Calculated properties

* Pt2Ge2TeSe (space group P21), +2% uniaxial strain along [010]: PBEsol volume 19.5 Å³/atom
* DyInSe2 (space group R-3m, no. 166): PBEsol (remark: doubtful) density of states within about 0.2 eV of the Fermi energy 1.860 states/eV per atom